Simulation summary

Task: estimate the PBE+D4 result for GaBP2 (space group R3m) (-2% biaxial strain in the (0001) plane).
Answer: volume 15 Å^3/atom

Q: What does PBE+U give for TlMnNiF6 (space group Imma)?
A: The volume is 16 Å^3/atom.

Task: estimate the MACE-MPA-0 (machine-learned potential) result for HgZnSSe (space group Pmm2).
Answer: volume 25 Å^3/atom

Q: What does PBEsol give for LiBiTi2O6 (space group R3) (ε_biax = +1% in the (0001) plane)?
A: The volume is 11 Å^3/atom.